Simulation summary

Task: estimate the rev-vdW-DF2 result for the atomic O adsorbate on the Ru(0001) slab (O adlayer at 5.2 at./nm² (3 at./cell), energetically preferred site of the most weakly held atom, rest of the layer still on the surface).
Answer: z(O) − z(top atoms of clean surface) 1.29 Å, distance between O and the closest Ru atom 2.01 Å, nearest-neighbor O–O distance between this atom and the rest of the layer 4.69 Å and Bader charge on O -0.81 e

Q: What does rev-vdW-DF2 give for the transition state for diffusion of O into the Al-terminated θ-CuAl2(001) surface (θ_O = 9.6 nm⁻² (7 atoms/cell), least-bound adatom between its lowest on-surface minimum and its lowest subsurface minimum at depth ≤ 2.15 Å, rest of the adlayer still adsorbed) (remark: the layer reconstructs the surface, and other reconstructions may be lower; a whole plane shifted sideways, so it may depend on the slab's size)?
A: The z(O) − z(top atoms of clean surface) is -0.30 Å, the distance between O and the closest Al atom is 1.81 Å, the distance between O and the closest Cu atom is 2.24 Å, the nearest-neighbor O–O distance between this atom and the rest of the layer is 2.74 Å and the Bader charge on O is -1.64 e.

Q: What does rev-vdW-DF2 give for the TS for inward diffusion of O at Pd(100) (O coverage 1.6 atoms/nm², between the most stable surface site and the most stable subsurface site up to 2.15 Å deep)?
A: The z(O) − z(top atoms of clean surface) is -0.21 Å, the distance between O and the closest Pd atom is 1.96 Å and the Bader charge on O is -0.74 e.

Task: estimate the rev-vdW-DF2 result for one O atom filling a single Ta vacancy 1.3 Å beneath the Al-terminated (110) facet of Al3Ta (O moves off-site on relaxation) (remark: metastable, as the impurity lies lower away from the site).
Answer: z(O) − z(top atoms of clean surface) -0.02 Å, deviation of the oxygen atom from the regular lattice position 1.93 Å, distance between O and the closest Al atom 1.82 Å, Bader charge on O -1.75 e and largest shift in a host atom's position 0.41 Å

Task: estimate the rev-vdW-DF2 result for an adatom of oxygen on the NiAl(110) surface terminated by a mixed aluminum–nickel layer (O adlayer at 5.7 at./nm² (4 at./cell), energetically preferred site of the most weakly held atom, rest of the layer still on the surface) (remark: metastable, as a structure with another adatom moved lies lower).
Answer: z(O) − z(top atoms of clean surface) 1.07 Å, distance between O and the closest Al atom 1.77 Å, distance between O and the closest Ni atom 2.01 Å, nearest-neighbor O–O distance between this atom and the rest of the layer 2.88 Å and Bader charge on O -1.47 e

Q: What does rev-vdW-DF2 give for O_Cu in Cu(100) (site depth 5.4 Å) (O moves off-site on relaxation)?
A: The z(O) − z(top atoms of clean surface) is -4.42 Å, the deviation of the oxygen atom from the regular lattice position is 0.94 Å, the distance between O and the closest Cu atom is 2.04 Å, the Bader charge on O is -0.97 e and the largest shift in a host atom's position is 0.09 Å.

Q: What does rev-vdW-DF2 give for the atomic O adsorbate on the Al(111) slab (O at its most stable site, 2.0 atoms/nm²)?
A: The z(O) − z(top atoms of clean surface) is 0.78 Å, the distance between O and the closest Al atom is 1.86 Å and the Bader charge on O is -1.75 e.

Task: estimate the rev-vdW-DF2 result for the transition state for diffusion of O into the Si-terminated TaSi2(10-12) surface (the most weakly bound atom of an adsorbed layer of 4.9 O atoms/nm² (5 per cell), with the others left on the surface, between its most stable site up to 2.15 Å deep and that 2.15 to 4.3 Å deep).
Answer: z(O) − z(top atoms of clean surface) -2.35 Å, distance between O and the closest Si atom 1.68 Å, distance between O and the closest Ta atom 1.97 Å, nearest-neighbor O–O distance between this atom and the rest of the layer 3.80 Å and Bader charge on O -1.44 e

Q: What does rev-vdW-DF2 give for O in place of one Si atom 0.6 Å below the Ni-terminated δ-Ni2Si(100) surface (axes b < a < c)?
A: The z(O) − z(top atoms of clean surface) is 0.08 Å, the deviation of the oxygen atom from the regular lattice position is 0.69 Å, the distance between O and the closest Ni atom is 1.93 Å, the Bader charge on O is -0.96 e and the largest shift in a host atom's position is 0.41 Å.

Task: estimate the rev-vdW-DF2 result for O at a subsurface interstitial site of Si-terminated tetragonal MoSi2(112) (1.2 O/nm², most stable site at depth ≤ 2.15 Å).
Answer: z(O) − z(top atoms of clean surface) -0.79 Å, distance between O and the closest Si atom 1.77 Å and Bader charge on O -1.40 e

Task: estimate the rev-vdW-DF2 result for the O in-diffusion saddle point for the Al termination of Al3Ti(110) (O coverage 1.4 atoms/nm², between the most stable subsurface sites at depths of up to 2.15 Å and 2.15–5 Å).
Answer: z(O) − z(top atoms of clean surface) -3.01 Å, distance between O and the closest Al atom 1.82 Å, distance between O and the closest Ti atom 1.88 Å and Bader charge on O -1.64 e